With DFT-PBEsol, we obtain for Ge substituting for Fe in fcc Fe (space group Fm-3m) (1 in 27) (remark: doubtful) a D(E) averaged from about 0.4 eV below to about 0.4 eV above EF of 1.374 states/eV per atom, a near-EF spin polarization of -0.13 %, a M_tot per cell of 8.659 μ_B and a largest atomic spin magnetic moment of 1.320 μ_B.

With DFT-PBEsol, we obtain for Sn substituting for Hf in Y2HfN3 (space group P-3m1) (1 in 4) a D(E) averaged from about 0.4 eV below to about 0.4 eV above EF of 0.223 states/eV per atom.